DFT-r2SCAN gives trigonal CoInTeO₆ (P312, trigonal) a band gap E_g neglecting spin-orbit coupling (r2SCAN) of 1.66 eV.
DFT-r2SCAN predicts that hexagonal Zr₅AlPb₃ (P6₃/mcm, hexagonal) has an electronic density of states N(E_F) with SO coupling of 0.63 per eV per atom.